[DFT-r2SCAN] trigonal BiFeIrO₆ (bismuth iron iridium oxide) [P3̄1c, No. 163], (101̄0) surface, top layer BiO₂ (out of BiIrO₄), then IrO₂ (out of BiIrO₄) and 2 O: sphere-integrated magnetic moment of the topmost iridium atoms = 0.74 μ_B, sphere-integrated magnetic moment of the topmost iron atoms = 3.68 μ_B
[r2SCAN with HSE06 band edges] Cu2SiS3 [Cmc21], interstitial Si: transition level ε(2+/0) measured from the VBM = 0.49 eV, transition level ε(2+/0) measured down from the CBM = 1.90 eV, transition level ε(0/1-) measured from the VBM = 1.33 eV, transition level ε(0/1-) measured down from the CBM = 1.06 eV, transition level ε(1-/2-) measured from the VBM = 1.76 eV, transition level ε(1-/2-) measured down from the CBM = 0.63 eV
[r2SCAN with HSE06 band edges] scheelite-type SrMoO₄, native Mo interstitial (remark: further charges may be stable): transition level ε(4+/3+) measured from the VBM = 1.16 eV, transition level ε(4+/3+) measured down from the CBM = 4.08 eV, transition level ε(3+/2+) measured from the VBM = 2.15 eV, transition level ε(3+/2+) measured down from the CBM = 3.09 eV, transition level ε(2+/1+) measured from the VBM = 3.02 eV, transition level ε(2+/1+) measured down from the CBM = 2.23 eV
[r2SCAN+U] InAlVF6 [P312], (2-1-14) surface, ending in F over InAlVF4: average surface stress (fxx + fyy)/2 (positive in tension) = 0.1 N/m
[DFT-r2SCAN] alpha-Al₂O₃, defect pair of a C-for-Al substitution and a N-for-O substitution: transition level ε(0/2-) measured from the VBM = 4.50 eV, transition level ε(2-/3-) measured from the VBM = 6.44 eV
[DFT-r2SCAN] Ba3YIr2O9 [P63/mmc], (10-10) surface, ending in half a plane of Ba2Y2 over O: surface relaxation Δz of the outer Ba atoms (relative to the slab center, outward positive) = -0.30 Å, surface relaxation Δz of the outer Y atoms (relative to the slab center, outward positive) = -0.15 Å
[DFT-HSE06] La₀.₂₅Bi₀.₇₅VO₄ [I4₁/amd, No. 141], random solid solution: calculated energy gap = 4.1 eV
[DFT-HSE06] C-type Sc₂O₃, interstitial W atom (remark: further charges may be stable): transition level ε(3+/2+) measured from the VBM = 2.97 eV, transition level ε(3+/2+) measured down from the CBM = 2.74 eV, transition level ε(2+/1+) measured from the VBM = 3.21 eV, transition level ε(2+/1+) measured down from the CBM = 2.51 eV, transition level ε(1+/0) measured from the VBM = 4.36 eV, transition level ε(1+/0) measured down from the CBM = 1.35 eV